DFT results

r2SCAN+rVV10 with HSE06 band edges gives P213 RuSi(100) on I4/mmm CaO2(001) a VBM of RuSi relative to CaO₂ of 1.97 eV and a CBM of RuSi relative to CaO₂ of -2.44 eV. r2SCAN+rVV10 with HSE06 band edges predicts that the orthorhombic Ag₃AsS₄ (110)/hexagonal ZnO (101̄0) heterojunction has a VBM of Ag₃AsS₄ relative to ZnO of 0.979 eV and a CBM of Ag₃AsS₄ relative to ZnO of 0.0461 eV. r2SCAN+rVV10 with HSE06 band edges gives the tetragonal AgGaSe₂ (101)/cubic CdTe (110) heterojunction a VBM of AgGaSe₂ relative to CdTe of -0.405 eV and a CBM of AgGaSe₂ relative to CdTe of -0.307 eV. r2SCAN+rVV10 with HSE06 band edges gives the orthorhombic Mg₂SiO₄ (100)/zircon-type ZrSiO₄ (110) heterojunction a VBM of Mg₂SiO₄ relative to ZrSiO₄ of 2.53 eV and a CBM of Mg₂SiO₄ relative to ZrSiO₄ of 2.82 eV. r2SCAN+rVV10 with HSE06 band edges predicts that the chalcopyrite CuInTe₂ (110)/cubic BP (110) heterojunction has a VBM of CuInTe₂ relative to BP of 0.324 eV and a CBM of CuInTe₂ relative to BP of -0.795 eV. r2SCAN+rVV10 with HSE06 band edges predicts that the hexagonal AgCoO₂ (101̄0)/tetragonal GeO₂ (110) heterojunction has a VBM of AgCoO₂ relative to GeO₂ of 2.31 eV and a CBM of AgCoO₂ relative to GeO₂ of 1.35 eV. r2SCAN+rVV10 with HSE06 band edges predicts that the cubic CdTe (110)/monoclinic SrNb₂O₆ (010) heterojunction has a VBM of CdTe relative to SrNb₂O₆ of 2.89 eV and a CBM of CdTe relative to SrNb₂O₆ of -0.329 eV. r2SCAN+rVV10 with HSE06 band edges gives the InSe (0001) (P6₃/mmc)/tetragonal MgF₂ (101) heterojunction a VBM of InSe relative to MgF₂ of 4.61 eV and a CBM of InSe relative to MgF₂ of -3.90 eV.